At the r2SCAN+rVV10 level, a 6-layer stack of WS2 in AbA BcB AbA BcB CaC BcB stacking (sites lettered from the bottom, anions in capitals) (remark: not checked against measurements) shows a share of the conduction band minimum on layer 5 from the bottom of 8 % and a share of the conduction band minimum on layer 6 from the bottom of 2 %.